Calculated properties

Formula & Case & Functional & Remark & Result \\
\hline
aqueous cleavage of the Si-O bond of Si(OH)F2-OH by HF2⁻ with NH4⁺ & 1 M pre-complexed etchant, +3 explicit H2O, associative route & LC-ωPBE-D3(BJ)/SMD//B3LYP-D4 & this method missed its lab check; the change with temperature is unreliable & log10 of the reaction rate per bond in 1/s from the Eyring equation at 80 °C with the preassociated etchant complex at 1 M 6.3 \\
H$_2$SO$_4$ attack on a Ti(OH)$_3$-OTi(OH)$_3$ cluster representing TiO$_2$ with Ti–O bond rupture in aqueous medium & with 3 extra waters treated explicitly, 1 mol L⁻¹ preassembled etchant, metal first coordinates the incoming group & ωB97M-V/C-PCM//B3LYP-D4 & this method missed its lab check; the change with temperature is unreliable; the metal has fewer neighbors than in many solids, so may react far more easily than its film; the metal may hold too few waters; ωB97M-V's barriers on metals are below measured ones; forms with a further bridge, which can be much lower, were left out & log10 of the reaction rate per bond in 1/s from the Eyring equation at 80 °C with the preassociated etchant complex at 1 M 6.7; log10 of the reaction rate per bond in 1/s from the Eyring equation at 160 °C with the preassociated etchant complex at 1 M 7.6 \\
Si–O bond cleavage of SiH(CH$_3$)$_2$–OSiH$_3$ by the F⁻ anion in aqueous solution (cluster model of a silylated oxide or low-k dielectric film) & 3 additional explicit H₂O, etchant at 1 mol L⁻¹, associative reaction path & LC-ωPBE-D3(BJ)/SMD//B3LYP-D4 & this method missed its lab check; the change with temperature is unreliable & log10(k$_{Eyring}$/s⁻¹) per bond at 80 °C with 1 mol/L etchant -0.4 \\
the aqueous cleavage of the In-P bond of In(OH)2(H2O)-PH2 (a cluster model of InP) by OH⁻ & no further explicit waters, etchant at 1 mol/L, hydrolysis & LC-ωPBE-D3(BJ)/SMD//B3LYP-D4 & this method missed its lab check; the change with temperature is unreliable; the metal has fewer neighbors than in many solids, so may react far more easily than its film; the metal may hold too few waters; with so few waters the barrier may be far off; ωB97M-V's barriers on metals are below measured ones & log10(k$_{Eyring}$/s⁻¹) per bond at 80 °C with 1 mol/L etchant -2.8 \\
the aqueous cleavage of the Ge-H bond of GeH2(GeH3)-H (a cluster model of germanium) by HF2⁻ with NH4⁺ & 3 further explicit waters, etchant at 1 mol/L, its parts already together, direct path with no adduct & PBE0-D3(BJ)/SMD//B3LYP-D4 & this method missed its lab check; the change with temperature is unreliable; ωB97M-V's barriers for Ge and SiGe are far above those from measured etch rates & log10 of the reaction rate per bond in 1/s from the Eyring equation at 80 °C with the preassociated etchant complex at 1 M -6.7 \\
the aqueous cleavage of the Ti-O bond of Ti(OH)2F-OTi(OH)3 (a cluster model of TiO2) by HCl & 3 further explicit waters, etchant at 1 mol/L, its parts already together, a path on which the metal first binds the new group & PBE0-D3(BJ)/SMD//B3LYP-D4 & this method missed its lab check; the change with temperature is unreliable; a lower path may exist; the metal has fewer neighbors than in many solids, so may react far more easily than its film; the metal may hold too few waters; ωB97M-V's barriers on metals are below measured ones; forms with a further bridge, which can be much lower, were left out & log10 of the reaction rate per bond in 1/s from the Eyring equation at 80 °C with the preassociated etchant complex at 1 M 6.0 \\
Si-Si scission by HF$_2$⁻(aq) (Si model cluster: SiF$_3$-SiH$_2$F) & 3 additional explicit H₂O, etchant at 1 mol L⁻¹, associative reaction path & DLPNO-CCSD(T)/CBS//B3LYP-D4 plus ωB97M-V/SMD solvation & this method missed its lab check; the change with temperature is unreliable & log10(k$_{Eyring}$/s⁻¹) per bond at 80 °C with 1 mol/L etchant 3.0 \\
aqueous Si(SiH$_3$)$_3$-H + H2O reaction (Si-H cleavage, Si cluster model) & direct mechanism in pure water, no adduct, 2 extra explicit H2O & r2SCAN-D4/SMD//B3LYP-D4 & this method missed its lab check; the change with temperature is unreliable & log10 of the reaction rate per bond in 1/s from the Eyring equation for pure water at 80 °C -8.1; log10 of the reaction rate per bond in 1/s from the Eyring equation for pure water at 160 °C -5.8 \\
aqueous-phase scission of the zirconium–oxygen bond in Zr(OH)$_3$-OZr(OH)$_3$ (a molecular model for ZrO$_2$) by the HF$_2$⁻ ion & 2 added explicit waters, c(etchant) = 1 mol/L, via initial addition of the new group to the metal & PBE0-D3(BJ)/SMD//B3LYP-D4 & this method missed its lab check; the change with temperature is unreliable; the metal has fewer neighbors than in many solids, so may react far more easily than its film; the metal may hold too few waters; ωB97M-V's barriers on metals are below measured ones; forms with a further bridge, which can be much lower, were left out & log10(k$_{Eyring}$/s⁻¹) per bond at 80 °C with 1 mol/L etchant 5.0 \\
the aqueous cleavage of the In-N bond of InCl2(H2O)-NHIn(OH)2(H2O) (a cluster model of InN) by acid hydrolysis with H3O⁺ & 3 further explicit waters, etchant at 1 mol/L, hydrolysis & r2SCAN-D4/SMD//B3LYP-D4 & this method missed its lab check; the change with temperature is unreliable; the metal has fewer neighbors than in many solids, so may react far more easily than its film; the metal may hold too few waters; ωB97M-V's barriers on metals are below measured ones; forms with a further bridge, which can be much lower, were left out & log10(k$_{Eyring}$/s⁻¹) per bond at 80 °C with 1 mol/L etchant 3.1; log10(k$_{Eyring}$/s⁻¹) per bond at 160 °C with 1 mol/L etchant 4.7 \\
the aqueous cleavage of the Si-N bond of SiF3-NHSiH3 (a cluster model of silicon nitride) by water (helped by H2SO4) & 3 further explicit waters, etchant at 1 mol/L, its parts already together, associative path & ωB97M-V/C-PCM//B3LYP-D4 & this method missed its lab check; the change with temperature is unreliable; rough, as its top isn't a saddle; ωB97M-V's Si-N barriers are far below those from measured etch rates & log10 of the reaction rate per bond in 1/s from the Eyring equation at 80 °C with the preassociated etchant complex at 1 M 3.6; log10 of the reaction rate per bond in 1/s from the Eyring equation at 160 °C with the preassociated etchant complex at 1 M 3.4 \\
the aqueous cleavage of the Si-Ge bond of SiH2(OH)-GeH3 (a cluster model of SiGe) by OH⁻ with N(CH3)4⁺ & 3 further explicit waters, etchant at 1 mol/L, its parts already together, associative path & LC-ωPBE-D3(BJ)/SMD//B3LYP-D4 & this method missed its lab check; the change with temperature is unreliable; ωB97M-V's barriers for Ge and SiGe are far above those from measured etch rates & log10 of the reaction rate per bond in 1/s from the Eyring equation at 80 °C with the preassociated etchant complex at 1 M 5.5 \\
aqueous-phase Si-N cleavage by HF + H$_3$PO$_4$ in Si(NH$_2$)$_2$(OH)-N(SiH$_3$)$_2$ (SiN cluster model) & 1 M pre-complexed etchant, +3 explicit H2O, associative route & PBE0-D3(BJ)/SMD//B3LYP-D4 & this method missed its lab check; the change with temperature is unreliable; probably overstates the barrier, as another protonated group would leave first; ωB97M-V's Si-N barriers are far below those from measured etch rates & log10 of the reaction rate per bond in 1/s from the Eyring equation at 80 °C with the preassociated etchant complex at 1 M 5.8; log10 of the reaction rate per bond in 1/s from the Eyring equation at 160 °C with the preassociated etchant complex at 1 M 6.9 \\
Si–O bond cleavage in Si(OH)$_3$-OH via acid hydrolysis with H$_3$O⁺ in water & A-type (associative) path, +1 explicit H2O, 1 M etchant & DLPNO-CCSD(T)/CBS//B3LYP-D4 plus ωB97M-V/SMD solvation & this method missed its lab check; the change with temperature is unreliable; with so few waters the barrier may be far off & log10(k$_{Eyring}$/s⁻¹) per bond at 80 °C with 1 mol/L etchant 3.0; log10(k$_{Eyring}$/s⁻¹) per bond at 160 °C with 1 mol/L etchant 3.5 \\
aqueous cleavage of the Ge-H bond of GeH3-H by F⁻ with NH4⁺ & 3 additional explicit water molecules, 1 M preassociated etchant, direct pathway without adduct formation & LC-ωPBE-D3(BJ)/SMD//B3LYP-D4 & this method missed its lab check; the change with temperature is unreliable; ωB97M-V's barriers for Ge and SiGe are far above those from measured etch rates & log10 of the reaction rate per bond in 1/s from the Eyring equation at 80 °C with the preassociated etchant complex at 1 M -11.2 \\
aqueous-phase scission of the germanium–oxygen bond in Ge(OH)$_3$-OGe(OH)$_3$ (a molecular model for GeO$_2$) by the OH⁻ ion & 4 additional explicit H₂O, etchant at 1 mol L⁻¹, associative reaction path & ωB97M-V/C-PCM//B3LYP-D4 & this method missed its lab check; the change with temperature is unreliable & log10(k$_{Eyring}$/s⁻¹) per bond at 80 °C with 1 mol/L etchant 7.8 \\
H$_3$O⁺-assisted hydrolysis of Zr(OH)$_3$–OZr(OH)$_3$ (a cluster mimicking ZrO$_2$) at the Zr–O bond in water & cluster-continuum, 1 added explicit waters, etchant at 1 M, hydrolysis path & LC-ωPBE-D3(BJ)/SMD//B3LYP-D4 & this method missed its lab check; the change with temperature is unreliable; a structure keeps a stray imaginary mode; the metal has fewer neighbors than in many solids, so may react far more easily than its film; the metal may hold too few waters; with so few waters the barrier may be far off; ωB97M-V's barriers on metals are below measured ones; forms with a further bridge, which can be much lower, were left out & log10(k$_{Eyring}$/s⁻¹) per bond at 80 °C with 1 mol/L etchant 5.2; log10(k$_{Eyring}$/s⁻¹) per bond at 160 °C with 1 mol/L etchant 6.5 \\
H$_3$PO$_4$ attack on the Si–N bond of Si(SiH$_3$)$_3$–NHSiH$_3$ (SiRN cluster model) in water & 3 additional explicit water molecules, 1 M etchant, direct pathway without adduct formation & PBE0-D3(BJ)/SMD//B3LYP-D4 & this method missed its lab check; the change with temperature is unreliable; rough, as its top isn't a saddle; ωB97M-V's Si-N barriers are far below those from measured etch rates & log10(k$_{Eyring}$/s⁻¹) per bond at 80 °C with 1 mol/L etchant 2.0; log10(k$_{Eyring}$/s⁻¹) per bond at 160 °C with 1 mol/L etchant 2.1 \\
H$_3$PO$_4$ attack on a WO$_2$(OH)-OWO$_2$OH cluster representing WO$_3$ with W–O bond rupture in aqueous medium & 3 added explicit waters, c(etchant) = 1 mol/L, via initial addition of the new group to the metal & r2SCAN-D4/SMD//B3LYP-D4 & this method missed its lab check; the change with temperature is unreliable; the metal has fewer neighbors than in many solids, so may react far more easily than its film; the metal may hold too few waters; ωB97M-V's barriers on metals are below measured ones; forms with a further bridge, which can be much lower, were left out & log10(k$_{Eyring}$/s⁻¹) per bond at 80 °C with 1 mol/L etchant 5.4; log10(k$_{Eyring}$/s⁻¹) per bond at 160 °C with 1 mol/L etchant 6.7 \\
H$_3$O⁺-assisted hydrolysis of InCl$_2$(H$_2$O)–SbH$_2$ (a cluster mimicking InSb) at the In–Sb bond in water & reactants plus 3 explicit H2O, etchant conc. 1 M, hydrolysis route & ωB97M-V/C-PCM//B3LYP-D4 & this method missed its lab check; the metal has fewer neighbors than in many solids, so may react far more easily than its film; the metal may hold too few waters; ωB97M-V's barriers on metals are below measured ones & log10(k$_{Eyring}$/s⁻¹) per bond at 25 °C with 1 mol/L etchant -7.3 \\
aqueous cleavage of the Si-C bond of Si(OH)2-CH2 in the ring Si(OH)2CH2(SiH2CH2) (a cluster model of SiC or SiCO) by F⁻ & 3 additional explicit H₂O, etchant at 1 mol L⁻¹, associative reaction path & LC-ωPBE-D3(BJ)/SMD//B3LYP-D4 & this method missed its lab check; the change with temperature is unreliable & log10(k$_{Eyring}$/s⁻¹) per bond at 80 °C with 1 mol/L etchant -1.6 \\
Ge–Ge bond breaking in GeH(GeH$_3$)$_2$–GeH$_3$ by neutral HF accompanied by H$_3$O⁺ in aqueous medium, a molecular model of germanium & microsolvated with 3 more H2O, 1 mol/L etchant, pre-formed etchant complex, dissociative pathway & PBE0-D3(BJ)/SMD//B3LYP-D4 & this method missed its lab check; the change with temperature is unreliable; ωB97M-V's barriers for Ge and SiGe are far above those from measured etch rates & log10 of the reaction rate per bond in 1/s from the Eyring equation at 80 °C with the preassociated etchant complex at 1 M -13.7 \\
Si-H bond cleavage of cluster SiH$_2$(GeH$_3$)-H (SiGe model) by H2O(aq) helped by H$_3$PO$_4$ & 3 additional explicit water molecules, 1 M etchant, direct pathway without adduct formation & ωB97M-V/C-PCM//B3LYP-D4 & this method missed its lab check; the change with temperature is unreliable & log10(k$_{Eyring}$/s⁻¹) per bond at 80 °C with 1 mol/L etchant -10.4; log10(k$_{Eyring}$/s⁻¹) per bond at 160 °C with 1 mol/L etchant -7.8 \\
Ge–Ge bond breaking in Ge(GeH$_3$)$_2$(OH)–GeH$_3$ by neutral HF accompanied by H$_3$O⁺ in aqueous medium, a molecular model of germanium & 1 M pre-complexed etchant, +3 explicit H2O, associative route & PBE0-D3(BJ)/SMD//B3LYP-D4 & this method missed its lab check; the change with temperature is unreliable; ωB97M-V's barriers for Ge and SiGe are far above those from measured etch rates & log10 of the reaction rate per bond in 1/s from the Eyring equation at 80 °C with the preassociated etchant complex at 1 M -11.0 \\
Ge–H bond-breaking reaction of GeH$_2$(SiH$_3$)–H, a cluster model for SiGe, with NH$_2$O⁻(aq) & 3 additional explicit H₂O, etchant at 1 mol L⁻¹, associative reaction path & PBE0-D3(BJ)/SMD//B3LYP-D4 & this method missed its lab check; the change with temperature is unreliable; ωB97M-V's barriers for Ge and SiGe are far above those from measured etch rates & log10(k$_{Eyring}$/s⁻¹) per bond at 80 °C with 1 mol/L etchant -6.2 \\
aqueous-phase reaction Si(CH$_2$NH$_2$)(OH)$_2$-OSiH$_3$ + H$_3$PO$_4$ breaking the Si-O bond (cluster model of a low-k film or silane monolayer) & 3 additional explicit H₂O, etchant at 1 mol L⁻¹, associative reaction path & PBE0-D3(BJ)/SMD//B3LYP-D4 & this method missed its lab check; the change with temperature is unreliable & log10(k$_{Eyring}$/s⁻¹) per bond at 80 °C with 1 mol/L etchant 4.9; log10(k$_{Eyring}$/s⁻¹) per bond at 160 °C with 1 mol/L etchant 6.2 \\
aqueous-phase silicon–nitrogen bond hydrolysis assisted by H$_3$PO$_4$ in silicon nitride modeled as the Si(NHSiH$_3$)$_2$F-NHSiH$_3$ cluster & 3 additional explicit H₂O, etchant at 1 mol L⁻¹, associative reaction path & ωB97M-V/SMD//B3LYP-D4 & this method missed its lab check; ωB97M-V's Si-N barriers are far below those from measured etch rates & log10(k$_{Eyring}$/s⁻¹) per bond at 25 °C with 1 mol/L etchant 1.6 \\
antimony-doped silicon cluster model Si(OH)$_3$–SbH$_2$ undergoing Si–Sb bond cleavage by HF$_2$⁻ (aq) & 3 additional explicit H₂O, etchant at 1 mol L⁻¹, associative reaction path & r2SCAN-D4/SMD//B3LYP-D4 & this method missed its lab check; the change with temperature is unreliable & log10(k$_{Eyring}$/s⁻¹) per bond at 80 °C with 1 mol/L etchant 3.9 \\
the aqueous oxidation of the Ge-Ge bond of GeH(OH)2-GeH3 (a cluster model of germanium) by ClO⁻ & 3 further explicit waters, etchant at 1 mol/L, multistep oxidation & PBE0-D3(BJ)/SMD//B3LYP-D4 & this method missed its lab check; the change with temperature is unreliable; only the oxidant's O transfer was searched, and its Cl transfer may be much faster; ωB97M-V's barriers for Ge and SiGe are far above those from measured etch rates & log10(k$_{Eyring}$/s⁻¹) per bond at 80 °C with 1 mol/L etchant 0.4 \\
HF-induced cleavage of the Si-C bond of Si(OH)$_3$-CH$_2$F in water (cluster model of an as-deposited or plasma-treated low-k film) & 3 additional explicit H₂O, etchant at 1 mol L⁻¹, associative reaction path & ωB97M-V/C-PCM//B3LYP-D4 & this method missed its lab check; the change with temperature is unreliable & log10(k$_{Eyring}$/s⁻¹) per bond at 80 °C with 1 mol/L etchant -10.9 \\
Ti–O bond cleavage in Ti(OH)$_3$-OTi(OH)$_3$ (a cluster model of TiO$_2$) by H$_2$O$_2$ in aqueous solution with the reagent's O–O bond left intact & 3 added explicit waters, c(etchant) = 1 mol/L, via initial addition of the new group to the metal & ωB97M-V/C-PCM//B3LYP-D4 & this method missed its lab check; the change with temperature is unreliable; the metal has fewer neighbors than in many solids, so may react far more easily than its film; the metal may hold too few waters; ωB97M-V's barriers on metals are below measured ones; forms with a further bridge, which can be much lower, were left out & log10(k$_{Eyring}$/s⁻¹) per bond at 80 °C with 1 mol/L etchant 5.8 \\
Si–H bond scission by HF(aq) in the SiH(SiH$_3$)$_2$–H cluster model of Si & no added explicit water, 1 mol L⁻¹ etchant, direct reaction path bypassing any adduct & PBE0-D3(BJ)/SMD//B3LYP-D4 & this method missed its lab check; the change with temperature is unreliable & log10(k$_{Eyring}$/s⁻¹) per bond at 80 °C with 1 mol/L etchant -13.0 \\